Simulation summary

At the HSE06 hybrid DFT level, Ba4Ti3O10 [Cmce] shows a theoretical band gap E_g of 4.2 eV.
At the r2SCANh level, CrGa20O48Y11 [C2] shows a ΔH_f of -2.8 eV/atom.
At the r2SCAN meta-GGA level, full-Heusler MnRu2Sn shows a ΔH_f of -0.2 eV/atom.
At the r2SCAN meta-GGA level, the (101) surface of ZnThN2 [Pnma] (remark: on (101), C next to Th, H to N) shows a DFT-r2SCAN energy of side-by-side CH4 dissociation products of 0.23 eV.
At the r2SCAN+rVV10 level, Al5As3S2Se [Pmc21] shows a bulk modulus B_0 of 51 GPa.
At the GGA-PBEsol level, SrMgCdP2 [P21/c] shows a theoretical lowest direct bandgap of 1.19 eV.
According to r2SCAN meta-GGA, AlNi2Si3 [P-3m1] has a ΔH_f of -0.3 eV/atom.
At the r2SCANh level, S15SeSrZn15 [Pmn21] shows a density ρ of 4.12 g/cm^3 and an energy relative to competing phases of 37 meV/atom.
At the HSE06+D3 level, Cs2GeMgSe2Te2 [C2] shows a mean atomic volume of 36 A^3/atom.
According to r2SCAN+rVV10, Hg8Pd20Ta11 [Cm] has a density ρ of 14.05 g/cm^3, an energy relative to competing phases of 25 meV/atom, an atomization energy per atom of 5.12 eV/atom and an electronic density of states at the Fermi level N(E_F) of 0.53 per eV per atom.
According to r2SCAN meta-GGA, Cr2O6W [P-31m] has a bulk modulus B_0 of 261 GPa.
At the r2SCAN+rVV10 level, Br3Cl7OW6 [R32] shows a bulk modulus B_0 of 15 GPa.
At the r2SCANh level, MoO40Sn4Ti15 [P1] shows a net magnetic moment μ of 0.0 μB/atom.
According to r2SCAN meta-GGA, Be12HgKNi16Se4 [P4/mmm] has a modulus of rigidity of 41 GPa and a Young's modulus (Y) of 102 GPa.
According to r2SCAN meta-GGA, Ir2Ga2Sn [P-4c2] has a density ρ of 12.45 g/cm^3, an atomization energy per atom of 4.99 eV/atom and an electronic density of states at the Fermi level N(E_F) of 0.10 per eV per atom.
At the r2SCAN+rVV10 level, Cs2PdO2 [I4/mmm] shows a modulus of rigidity of 10 GPa and a Young's modulus (Y) of 27 GPa.